Computed values

We ran r2SCAN+D3(BJ) on VTe2H in R3m and found that its V/N is 19 Å3/atom.
We ran r2SCAN meta-GGA on a neutral As vacancy in In4P3As in I212121 (32-atom cell) (remark: doubtful: the moment doesn't fit the electron count, so bands are partly filled on this k-mesh) and found that its total spin magnetic moment of the cell is 0.556 μB and its maximum local spin moment is 0.039 μB.
We ran HSE06 hybrid DFT on a neutral Ge vacancy (next to 2 Ge and 7 Sc) in Sc3Ge4 in Cmcm (42-atom cell, Ge-rich) (remark: doubtful: it includes the strain energy of another functional's geometry) and found that its defect formation energy is 1.7 eV.
When Fe3W in Pm-3m is calculated with GGA-PBEsol, the V/N is 11 Å3/atom.
We ran WC on Br substituting for O (site 2 of 2) in MgSiO3 post-perovskite in Cmcm (1 in 36) (remark: doubtful: it includes the strain energy of another functional's geometry) and found that its ΔE_sub is 9.9 eV.
When the (001) surface of MgScPt in Pnma (4.1 Å film) is calculated with HSE06 hybrid DFT (remark: doubtful: it includes the strain energy of another functional's geometry), the surface energy per unit area is 1.1 J m⁻².
We ran r2SCAN meta-GGA on YCo2Ga2 in I4/mmm and found that its bulk modulus B0 is 123 GPa.
We ran HSE06 hybrid DFT on the neutral point defect Al_i in In3Al5P8 in R3m (48-site supercell) and found that its computed max. energy gap near EF is 0.853 eV and its computed HOMO-LUMO energy gap ΔEHL is 0.000 eV.